Computed values

BaSrMn2O5 in Pmc2_1, FM state
functional: revPBE
remark: doubtful: the gap is so narrow that the bands may be crossed or inverted
theoretical E_gap: 0.08 eV

hexagonal Gd2O3 in P-3m1, +1% biaxial strain in the (0001) plane
functional: WC+U
highest spin magnetic moment among all atomic sites: 6.995 μB

Cu3Co in Fm-3m
functional: r2SCAN
remark: not the ground state
volume per atom: 11.6 Å³/atom

In2GaYN4 in I-4
functional: SevenNet-l3i5 (machine-learned potential)
VRH shear modulus G: 44.11 GPa
Young's modulus E in the Hill approximation: 119.5 GPa
elastic tensor component C11: 169.6 GPa
elastic tensor component C12: 118.3 GPa
elastic tensor component C13: 119.7 GPa
elastic tensor component C33: 174.6 GPa